Computed values

Q: What does WC give for YPdGeSi [Cmcm] ((010) in-plane biaxial strain of +1.5%, no out-of-plane cell relaxation)?
A: The electronic DOS in a window of about ±0.2 eV centered on the Fermi energy is 0.327 states/eV per atom.

Q: What does DFT-HSE06 give for HgAl4P4Te [R3m]?
A: The volume per atom is 23 Å^3/atom.